Simulation summary

DFT (PBEsol) gives a (11-20)-oriented surface of Fe2Si (P-3m1, no. 164) (d_slab = 7.8 Å) a surface energy γ of 2.51 J/m².
PET-OMat-S (machine-learned potential) predicts that the (10-10) surface of Ti5Ni7 (P-3m1) (12.4 Å film) has a surface energy γ of 2.07 J/m².